We ran HSE06 on r2SCAN geometries on a Zn atom (bonded to 5 O; 3.68 Å from the defect) at interstitial H (charge -1; as H on metal; nearest metals In at 1.9 Å, In at 2.2 Å, Ga at 2.6 Å, Ga at 2.6 Å and Zn at 2.8 Å) in InGaZnO4 (amorphous) (remark: such values missed their lab check; a learned potential made the glass; usually not the lowest form at this charge) and found that its ⁶⁷Zn NMR quadrupolar coupling parameter C_Q is 43.1 MHz.